Computed values

According to HSE06, the (001) surface of orthorhombic MgY2 intermetallic [Cmcm] (13.5 Å thick film) (remark: doubtful: it includes the strain energy of another functional's geometry) has a surface energy of 1.00 J/m².

At the vdW-DF2 level, the (11-20) surface of CsPbTlBr6 [P312] (15.1 Å film) shows an ionization potential of 6.92 eV.

According to PBEsol, a neutral tungsten monovacancy in cubic HfWZn4 intermetallic [F-43m] (24 atoms/cell) (remark: doubtful: the average over energy may be far from the value at the Fermi level itself, and can even change the other way) has a density of states within about 0.4 eV of the Fermi level of 0.552 states/eV per atom.

At the SevenNet-l3i5+D3(BJ) (machine-learned potential) level, monoclinic InGa3Al2Te6 (indium gallium aluminum telluride) [Cm] shows a shear modulus (Hill average) of 11.97 GPa, a Young's modulus (Hill average) of 30.93 GPa, a highest zone-centre vibration of the computed cell of 363.8 cm⁻¹, an energy of mixing from Ga2AlTe3 and In2AlTe3 in the C2/m structure of -3.292 meV/atom and a Poisson's ratio (Hill average) of 0.293.

At the PBEsol level, a (001) film of Mg5TiIr6 (about 13 Å thick ({110} on the underlying cubic axes), with In for the outermost Mg) shows a work function of 4.36 eV.

At the PET-OMat-S (machine-learned potential) level, the (100) surface of In4GaNAs4 [I-4] (9.1 Å film) shows a surface energy of 0.70 J/m².

At the HSE06 level, a film with its surfaces parallel to the (110) planes of Mn2FeGe (manganese iron germanide) (~8 Å thick) (remark: doubtful) shows a work function of 4.27 eV.

At the HSE03 level, hexagonal SrRh6As4 (strontium rhodium arsenide) [P-6m2] shows a density of states within about 0.4 eV of the Fermi level of 0.381 states/eV per atom.

At the r²SCAN+SOC level, a neutral In-on-Ru antisite (next to 6 In and 3 La) in LaRuIn [P31m] (27-atom cell) shows a density of states within about 0.4 eV of the Fermi level of 0.677 states/eV per atom.

According to rev-vdW-DF2, a sheet of tetragonal BiOBr [P4/nmm] (1 layer) has an ionization potential of 7.46 eV. Experimentally, BiOBr (P4/nmm) has an ionisation energy of 5.94 eV (as-prepared powder, UPS).

At the vdW-DF3-opt2 level, a tungsten atom occupying a tantalum lattice site in trigonal tantalum digermanide [P3212] (1/9 substitution) shows a density of states within about 0.4 eV of the Fermi level of 0.325 states/eV per atom.

At the r²SCAN+D3(BJ) level, La substituting for Sr in SrGeOSe2 [P212121] (1 in 8) (remark: doubtful: it includes the strain energy of another functional's geometry) shows a substitution energy of 0.52 eV.